{"formula": "BaNiCo3O8", "sg": "R-3m", "case": "(0001) surface, ending in half a plane of Ba over 4 O", "xc": "r2SCAN", "mean in-plane tensile surface stress [N/m]": -0.2}
{"formula": "BaRh2", "sg": "Fd-3m", "case": "(110) surface, ending in half a plane of Rh over BaRh", "xc": "r2SCAN", "mean in-plane tensile surface stress [N/m]": 0.4}
{"formula": "Cu2ZrTe2S (40-1)", "sg": "C2/m", "case": "terminated by Te over a half-occupied layer of Cu and Te", "xc": "r2SCAN", "mean in-plane tensile surface stress [N/m]": 0.1}
{"formula": "SrCo2Sn8 (010)", "sg": "Cccm", "case": "terminated by a half-occupied layer of Sn over 2 Sn and Sn", "xc": "r2SCAN", "mean in-plane tensile surface stress [N/m]": 0.7}